DFT results

formula, symmetry, system, method, remark, ²⁹Si isotropic hyperfine coupling constant [MHz], silicon-29 dipolar hyperfine coupling constant (A∥ − A_iso)/2 [MHz]
diamond cubic Si, Fd-3m, "Ga on Si's site next to Ga on Si's site, charge -1, spin 1/2, about D3d symmetry, nucleus: Si with 3 Si at 2.34 to 2.36 Å and 1 Ga at 2.38 Å, 2.38 Å from the atom with the most spin, mean of 6 alike", DD-PBE0 on HSE06 geometries, the isotropic part lacks core polarization, -4.79, -2.88